Hf3O (R-3c) was studied in DFT-PBEsol, where its E_f equals -1.47 eV per atom. A (010) film of HfZr3Nb (~14 Å thick, indexed on the ordered crystal's axes, outermost Zr replaced by Ta) was studied in DFT-PBEsol, where its D(E) averaged from about 0.2 eV below to about 0.2 eV above E_F equals 1.299 states/eV per atom.